Computed values

We ran PBEsol on substitutional titanium on the molybdenum site (Ti_Mo) in MoV3 [Fm-3m] (sublattice concentration 1/8) and found that its electronic density of states near the Fermi level (within about 0.4 eV) is 1.398 states/eV per atom.